{"formula": "rhombohedral Hg₂Cd₃Se₅", "sg": "R3m, rhombohedral", "xc": "r2SCAN", "cell length a [Å]": 4.356, "lattice parameter c [Å]": 53.19, "D_calc [g/cm³]": 6.461, "mean nearest-neighbor separation [Å]": 2.661, "minimum first-shell coordination distance d_min of Hg [Å]": 2.673, "longest Hg bond length in the first coordination shell [Å]": 2.676}
{"formula": "rhombohedral ZnBaAsI", "sg": "R3̄m, rhombohedral", "xc": "rVV10", "modulus of rigidity (Hill average) [GPa]": 12.33, "Hill Young's modulus E_H [GPa]": 31.75, "elastic modulus C11 [GPa]": 45.80, "elastic modulus C12 [GPa]": 15.61, "elastic modulus C13 [GPa]": 15.19, "elastic modulus C33 [GPa]": 40.71}
{"formula": "cubic Ir₂LaCa", "sg": "Fm3̄m, cubic", "xc": "r2SCAN+rVV10", "heat of formation [eV per atom]": -0.4}
{"formula": "hexagonal Ca₂Zn₂SiGa", "sg": "P6̄m2, hexagonal", "xc": "PET-OMAD-S (machine-learned potential)", "remark": "without LO-TO splitting", "highest Γ-point phonon frequency [cm^-1]": 297}
{"formula": "tetragonal PtNiB₂", "sg": "I4̄m2, tetragonal", "case": "P = 4.5 GPa", "xc": "vdW-DF-cx", "calculated VBM–CBM gap [eV]": 0.0}
{"formula": "tetragonal Mg₂CaSr₃", "sg": "P4/mmm, tetragonal", "case": "constrained to the Ba₃CaMg₂ lattice", "xc": "HISS+SOC", "density of states within about 0.2 eV of the Fermi energy [states/eV per atom]": 0.887}
{"formula": "CdSbO2I", "sg": "P21/m", "xc": "r2SCAN", "lowest zone-centre optic mode frequency (negative when imaginary) [cm^-1]": 41.42}
{"formula": "orthorhombic Nb₃HfCN₃", "sg": "Amm2, orthorhombic", "xc": "HISS", "density of states within about 0.2 eV of the Fermi energy [states/eV per atom]": 0.217}
{"formula": "MAX-phase GaMn₂C", "xc": "PBEsol", "polycrystalline transverse sound velocity [km s⁻¹]": 3.683, "Θ_D (elastic) [K]": 554.9}
{"formula": "monoclinic GaInMg₄P₂N₈", "sg": "Pm, monoclinic", "xc": "mBEEF", "remark": "doubtful", "hole effective mass (harmonic mean over directions) [m_0]": 1.755}
{"formula": "monoclinic Sc₂Au₂SeS₃", "sg": "Cm, monoclinic", "xc": "PBEsol", "average volume per atom [Å^3/atom]": 24}
{"formula": "YAlWO6", "sg": "P312", "xc": "mBEEF", "average volume per atom [Å^3/atom]": 12}
{"formula": "PdIrGeSi", "sg": "Cmmm", "xc": "optPBE-vdW", "calculated VBM–CBM gap [eV]": 0.0}
{"formula": "CeScSi", "sg": "I4/mmm", "xc": "PBEsol+U", "calculated VBM–CBM gap [eV]": 0.0}
{"formula": "tetragonal Ru₂TiY", "sg": "P4/mmm, tetragonal", "xc": "PBEsol+SOC", "density of states within about 0.2 eV of the Fermi energy [states/eV per atom]": 0.512}
{"formula": "cubic Cd₂LaCa", "sg": "Fm3̄m, cubic", "case": "constrained to the CaLaRh₂ lattice", "xc": "r2SCAN+rVV10", "density of states within about 0.2 eV of the Fermi energy [states/eV per atom]": 0.519, "average band velocity magnitude at E_F [10⁵ m/s]": 5.919}
{"formula": "tetragonal gallium nitride (GaN)", "sg": "P4₂/mnm, tetragonal", "xc": "LDA", "energy difference ΔE with respect to the wurtzite phase [meV atom⁻¹]": 66.15}
{"formula": "Ga3AlBP5", "sg": "R3m", "xc": "GFN1-xTB (tight binding)", "average volume per atom [Å^3/atom]": 20}
{"formula": "tetragonal tungsten digermanide (WGe₂)", "sg": "I4/mmm, tetragonal", "case": "uniaxial strain ε = +0.75% along [100]", "xc": "PBEsol", "calculated VBM–CBM gap [eV]": 0.0}
{"formula": "In3AlPAs3", "sg": "Pmm2", "case": "at 2 GPa", "xc": "r2SCAN", "remark": "without LO-TO splitting", "highest Γ-point phonon frequency [cm^-1]": 395}
{"formula": "YScCu2O2Te2", "sg": "P4mm", "xc": "HSEsol", "calculated smallest valence-to-conduction band gap at the same k-point [eV]": 1.993}
{"formula": "Zn3InAlSe6", "sg": "R3", "xc": "optB88-vdW", "heat of formation [eV per atom]": -0.7}
{"formula": "RuLiZn2", "sg": "P4/mmm", "xc": "LDA", "calculated VBM–CBM gap [eV]": 0.0}
{"formula": "Au", "sg": "Im-3m", "xc": "SCAN", "density of states within about 0.4 eV of the Fermi energy [states/eV per atom]": 0.268}
{"formula": "orthorhombic AuK₂Br₃Cl", "sg": "Amm2, orthorhombic", "xc": "HISS", "average volume per atom [Å^3/atom]": 33}
{"formula": "monoclinic NiCuBa₂O₄", "sg": "C2/m, monoclinic", "case": "(001) biaxial strain, ε = -2%", "xc": "PBEsol", "maximum atom-resolved spin moment [μ_B]": 0.480, "strain energy per atom [meV atom⁻¹]": 7.982, "average in-plane normal stress (+ tensile, − compressive) [GPa]": -4.269}
{"formula": "IrGe", "sg": "R-3m", "xc": "PET-OMAD-S (machine-learned potential)", "remark": "without LO-TO splitting", "highest Γ-point phonon frequency [cm^-1]": 232}
{"formula": "orthorhombic SnPb₄S₃TeSe", "sg": "Imm2, orthorhombic", "xc": "r2SCAN", "remark": "doubtful: the cells may differ in a second way, such as a distortion that only some of them made, so their differences needn't come from the stated change", "effective mass of electrons [m_0]": 0.17}
{"formula": "monoclinic Cd₄K₂RbCsAs₄", "sg": "C2/m, monoclinic", "case": "uniaxial strain ε = +2.4% along [001]", "xc": "BEEF-vdW", "lowest zone-centre optic mode frequency (negative when imaginary) [cm^-1]": 34.42}
{"formula": "monoclinic Zn₃CdSe₂STe", "sg": "Cm, monoclinic", "xc": "PET-OMAD-S (machine-learned potential)", "lowest zone-centre optic mode frequency (negative when imaginary) [cm^-1]": 50.46}
{"formula": "CuAg", "sg": "P6/mmm", "xc": "SOGGA", "lowest zone-centre optic mode frequency (negative when imaginary) [cm^-1]": -69.23}
{"formula": "orthorhombic ZnSr₂O₃", "sg": "Pnma, orthorhombic", "xc": "PBEsol", "ε_s": 14}